Simulation summary

Within r2SCAN, Zr2InS in R3m, rhombohedral is found to have an interband imaginary permittivity ε″ at 0.5 eV of 24, an interband imaginary permittivity ε″ at 0.75 eV of 24, an interband imaginary permittivity ε″ at 1 eV of 41, an interband imaginary permittivity ε″ at 1.25 eV of 32, an interband imaginary permittivity ε″ at 1.5 eV of 25 and an interband imaginary permittivity ε″ at 2 eV of 24. Y2CoRhAl4 in Amm2 was studied in r2SCAN, where its interband imaginary permittivity ε″ at 3 eV equals 12 and its interband imaginary permittivity ε″ at 5 eV equals 7.6. Within r2SCAN, LuNiAl4 in Cmcm, orthorhombic is found to have an interband imaginary permittivity ε″ at 3 eV of 19 and an interband imaginary permittivity ε″ at 5 eV of 7.7. AgAuZnAl in F-43m, cubic was studied in r2SCAN, where its interband imaginary permittivity ε″ at 3 eV equals 14 and its interband imaginary permittivity ε″ at 5 eV equals 2.5. Within r2SCAN+rVV10, Ba2Eu2Sb2O in I4/mmm, tetragonal is found to have an interband imaginary permittivity ε″ at 0.5 eV of 8.5, an interband imaginary permittivity ε″ at 0.75 eV of 7.3, an interband imaginary permittivity ε″ at 1 eV of 6.3, an interband imaginary permittivity ε″ at 1.25 eV of 3.8, an interband imaginary permittivity ε″ at 1.5 eV of 3.7 and an interband imaginary permittivity ε″ at 2 eV of 3.5. SrAgZnSi2 in I-4m2, tetragonal was studied in r2SCAN, where its interband imaginary permittivity ε″ at 0.5 eV equals 7.4, its interband imaginary permittivity ε″ at 0.75 eV equals 9.4, its interband imaginary permittivity ε″ at 1 eV equals 7.8, its interband imaginary permittivity ε″ at 1.25 eV equals 6.6, its interband imaginary permittivity ε″ at 1.5 eV equals 16 and its interband imaginary permittivity ε″ at 2 eV equals 15. Within r2SCAN, SrCa2Cu2Si2 in R-3m, rhombohedral is found to have an interband imaginary permittivity ε″ at 0.5 eV of 17, an interband imaginary permittivity ε″ at 0.75 eV of 8.5, an interband imaginary permittivity ε″ at 1 eV of 9.7, an interband imaginary permittivity ε″ at 1.25 eV of 8.9, an interband imaginary permittivity ε″ at 1.5 eV of 6.2 and an interband imaginary permittivity ε″ at 2 eV of 24. Within r2SCAN, Ta2MoB2 in P4/mbm is found to have an interband imaginary permittivity ε″ at 0.5 eV of 46, an interband imaginary permittivity ε″ at 0.75 eV of 43, an interband imaginary permittivity ε″ at 1 eV of 46, an interband imaginary permittivity ε″ at 1.25 eV of 41, an interband imaginary permittivity ε″ at 1.5 eV of 32 and an interband imaginary permittivity ε″ at 2 eV of 24. Within r2SCAN, Mn2Ni3P in R-3m, rhombohedral is found to have an interband imaginary permittivity ε″ at 0.5 eV of 48, an interband imaginary permittivity ε″ at 0.75 eV of 37, an interband imaginary permittivity ε″ at 1 eV of 51, an interband imaginary permittivity ε″ at 1.25 eV of 36, an interband imaginary permittivity ε″ at 1.5 eV of 28 and an interband imaginary permittivity ε″ at 2 eV of 24. LiHg2I in Cmcm was studied in r2SCAN+rVV10, where its interband imaginary permittivity ε″ at 0.5 eV equals 3.0, its interband imaginary permittivity ε″ at 0.75 eV equals 4.6, its interband imaginary permittivity ε″ at 1 eV equals 5.6, its interband imaginary permittivity ε″ at 1.25 eV equals 5.0, its interband imaginary permittivity ε″ at 1.5 eV equals 16 and its interband imaginary permittivity ε″ at 2 eV equals 14. Within r2SCAN, Co2NiGe in I4/mmm, tetragonal is found to have an interband imaginary permittivity ε″ at 0.5 eV of 43, an interband imaginary permittivity ε″ at 0.75 eV of 32, an interband imaginary permittivity ε″ at 1 eV of 25, an interband imaginary permittivity ε″ at 1.25 eV of 23, an interband imaginary permittivity ε″ at 1.5 eV of 22 and an interband imaginary permittivity ε″ at 2 eV of 21. BaSrPdAu in F-43m, cubic was studied in r2SCAN, where its interband imaginary permittivity ε″ at 0.5 eV equals 13, its interband imaginary permittivity ε″ at 0.75 eV equals 4.3, its interband imaginary permittivity ε″ at 1 eV equals 2.4, its interband imaginary permittivity ε″ at 1.25 eV equals 1.9, its interband imaginary permittivity ε″ at 1.5 eV equals 6.5 and its interband imaginary permittivity ε″ at 2 eV equals 17. Ni8AlB2 in C2/m, monoclinic was studied in r2SCAN, where its interband imaginary permittivity ε″ at 3 eV equals 9.5 and its interband imaginary permittivity ε″ at 5 eV equals 8.0. Within r2SCAN, La5Sn in C2/m, monoclinic is found to have an interband imaginary permittivity ε″ at 0.5 eV of 100, an interband imaginary permittivity ε″ at 0.75 eV of 64, an interband imaginary permittivity ε″ at 1 eV of 51, an interband imaginary permittivity ε″ at 1.25 eV of 42, an interband imaginary permittivity ε″ at 1.5 eV of 32 and an interband imaginary permittivity ε″ at 2 eV of 21. Within r2SCAN, Sc4GeSiC2 in P-6m2 is found to have an interband imaginary permittivity ε″ at 3 eV of 9.6 and an interband imaginary permittivity ε″ at 5 eV of 7.7. Within r2SCAN, Ti2Ta4Nb in P-1, triclinic is found to have an interband imaginary permittivity ε″ at 0.5 eV of 167, an interband imaginary permittivity ε″ at 0.75 eV of 83, an interband imaginary permittivity ε″ at 1 eV of 41, an interband imaginary permittivity ε″ at 1.25 eV of 24, an interband imaginary permittivity ε″ at 1.5 eV of 17 and an interband imaginary permittivity ε″ at 2 eV of 12. Within r2SCAN, La3Ag2Sn in Cmmm, orthorhombic is found to have an interband imaginary permittivity ε″ at 0.5 eV of 52, an interband imaginary permittivity ε″ at 0.75 eV of 35, an interband imaginary permittivity ε″ at 1 eV of 28, an interband imaginary permittivity ε″ at 1.25 eV of 23, an interband imaginary permittivity ε″ at 1.5 eV of 22 and an interband imaginary permittivity ε″ at 2 eV of 15. Within r2SCAN, Zr2Co2Pt in P4/mbm, tetragonal is found to have an interband imaginary permittivity ε″ at 3 eV of 17 and an interband imaginary permittivity ε″ at 5 eV of 9.9. BaPt4Ge4 in I4/m was studied in r2SCAN, where its interband imaginary permittivity ε″ at 3 eV equals 14 and its interband imaginary permittivity ε″ at 5 eV equals 8.5. TmZn12 in I4/mmm was studied in r2SCAN, where its interband imaginary permittivity ε″ at 0.5 eV equals 60, its interband imaginary permittivity ε″ at 0.75 eV equals 55, its interband imaginary permittivity ε″ at 1 eV equals 49, its interband imaginary permittivity ε″ at 1.25 eV equals 33, its interband imaginary permittivity ε″ at 1.5 eV equals 31 and its interband imaginary permittivity ε″ at 2 eV equals 35. PtCu3 in I4/mmm, tetragonal was studied in r2SCAN, where its interband imaginary permittivity ε″ at 3 eV equals 10 and its interband imaginary permittivity ε″ at 5 eV equals 4.9. Within r2SCAN, V5RhIr4 in P4/mmm is found to have an interband imaginary permittivity ε″ at 0.5 eV of 30, an interband imaginary permittivity ε″ at 0.75 eV of 25, an interband imaginary permittivity ε″ at 1 eV of 25, an interband imaginary permittivity ε″ at 1.25 eV of 27, an interband imaginary permittivity ε″ at 1.5 eV of 33 and an interband imaginary permittivity ε″ at 2 eV of 36. Within r2SCAN, Ca3LaIr in C2/m is found to have an interband imaginary permittivity ε″ at 0.5 eV of 51, an interband imaginary permittivity ε″ at 0.75 eV of 39, an interband imaginary permittivity ε″ at 1 eV of 31, an interband imaginary permittivity ε″ at 1.25 eV of 22, an interband imaginary permittivity ε″ at 1.5 eV of 17 and an interband imaginary permittivity ε″ at 2 eV of 7.9. Within r2SCAN, SrRh2SnBi in P4/nmm, tetragonal is found to have an interband imaginary permittivity ε″ at 3 eV of 5.4 and an interband imaginary permittivity ε″ at 5 eV of 6.3.